## YIr3 in C2/m, neutral Ir vacancy defect (site 1 of 3), 36-atom cell, Y-rich
DFT-r2SCAN results
E_form: 1.0 eV

## Cu2InAlO4 in C2/m, neutral Al vacancy defect, 32-atom cell, from the pure elements
r2SCAN+rVV10 results
remark: doubtful: it includes the strain energy of another functional's geometry
E_form: 9.2 eV

## Ga5NPAs3 in Cm, neutral Ga vacancy (site 2 of 5), 30-atom cell, from the pure elements
r2SCAN+D4 results
E_form: 3.9 eV

## Ag2HgI4 in I-4, neutral Hg-on-Ag antisite (site 1 of 2), 35-atom cell, from the pure elements
MACE-MPA-0+D3(BJ) (machine-learned potential) results
E_form: 0.4 eV

## Zn6S2Se3Te in P-4m2, neutral Se vacancy defect (site 2 of 2), 24-atom cell, from the pure elements
PET-OMAD-S+D3(BJ) (machine-learned potential) results
E_form: 3.4 eV

## In6GaPAs6 in P1, neutral In vacancy (site 4 of 6), 42-atom cell, from the pure elements
PET-OMat-S (machine-learned potential) results
E_form: 3.3 eV

## Y6GaAs2Se3 in C2/m, neutral interstitial Ga, 36-atom cell, from the pure elements
DFT-r2SCAN results
E_form: 1.9 eV

## Mg3Au12In in P4/mmm, neutral Au-on-Mg antisite (site 1 of 2), 32-atom cell, from the pure elements
BLYP results
remark: doubtful: it includes the strain energy of another functional's geometry
E_form: 1.9 eV

## Ag2GaAlSe4 in I-4, neutral Ag-on-Al antisite, 32-atom cell, from the pure elements
DFT (LDA) results
remark: doubtful: it includes the strain energy of another functional's geometry
E_form: 3.4 eV

## CsPS3 in Immm, neutral Cs vacancy defect, 40-atom cell, from the pure elements
DFT-PBEsol results
E_form: 4.1 eV

## K3NaS2O8 in P-3m1, neutral H interstitial, 28-atom cell, from the pure elements
DFT-PBEsol results
E_form: 2.3 eV

## K2IrF6 in P-3m1, neutral F vacancy defect, 27-atom cell, from the pure elements
r2SCAN+D3(BJ) results
remark: doubtful: it includes the strain energy of another functional's geometry
E_form: 4.2 eV